Simulation summary

Compound; Space group; Case; Method; Remark; Result
Ag2FeSiS4; Pc; spins up-down-up-down; GGA-PBEsol; -; mean nearest-neighbour (NN) spacing 2.244 Å
Sr2PbB3P3O15; C2; +1% uniaxial strain parallel to [100]; vdW-DF; -; calculated minimum direct energy gap 5.280 eV
Sn2BiNbO6; R3; -; LC-ωPBE; -; calculated energy band gap 7.18 eV
Sc4RuNi2Zn; R-3m; -; LDA; doubtful: it includes the strain energy of another functional's geometry; E_f -0.49 eV atom⁻¹
Sr4ZnCd; P4/nmm; -; r²SCAN; -; average DOS within approximately ±0.4 eV of the Fermi level 0.810 states/eV per atom
Pd2NiSi4; C2/m; uniaxial [100] strain of +1.6%, laterally clamped; HSE06; -; calculated energy band gap 0.00 eV
Sr2Ir; C2/m; -; LDA; -; "average DOS within approximately ±0.2 eV of the Fermi level 0.521 states/eV per atom; Voigt–Reuss–Hill shear modulus 15.70 GPa; isotropic Young's modulus in the Voigt–Reuss–Hill (VRH) scheme 41.28 GPa; energy relative to the Fm-3m phase -51.94 meV/atom; Hill-averaged Poisson ratio 0.314; vL (polycrystal) 2.873 km/s"
TiNb2WCo2; I4mm; +1.5% biaxial strain in the (001) plane; HISS; -; calculated energy band gap 0.00 eV
TaVN; P4/nmm; -; r²SCAN; -; E_f -1.01 eV atom⁻¹
AlGeSb; P-3m1; -; r²SCAN; -; volume 27.8 Å3/atom
BaNiO3-type barium titanium selenide; -; -1% uniaxial strain parallel to [0001]; PET-OMAD-S (machine-learned potential); -; "strain energy per atom 0.646 meV/atom; applied uniaxial stress (σ > 0 for tension) -0.853 GPa"
Mn7CuN2; P4/mmm; -; GGA-PBEsol; doubtful; "average DOS within approximately ±0.2 eV of the Fermi level 0.898 states/eV per atom; electron spin polarization in an energy window around EF -35.03 %; highest spin magnetic moment among all atomic sites 2.658 Bohr magnetons"